SSeZr, V<sub>Se</sub> (q = 0) (site 2 of 3) in a sheet, 24-atom host supercell | PBE (remark: doubtful: the moment doesn't fit the electron count, so bands are partly filled on this k-mesh) | total spin moment per cell: 0.501 μB | maximum site-projected spin moment: 0.062 μB
hexagonal BiNa<sub>3</sub> (space group No. 194) | MACE-MPA-0 (machine-learned potential) | formation energy from the elements: -0.38 eV per atom [measured: formation enthalpy -191 kJ/mol]
CN<sub>4</sub>Nb<sub>3</sub>Ta<sub>2</sub> (space group No. 139) | r2SCAN (remark: doubtful: the k-mesh, or the interpolation on it, may be too coarse) | density of electronic states g(E) within roughly 0.2 eV on either side of the Fermi level: 0.392 states/eV per atom
CdHg2Zn2Te5 (space group Imm2), (010) surface, 6.7 Å film | r2SCAN | valence band maximum below the vacuum level: 5.16 eV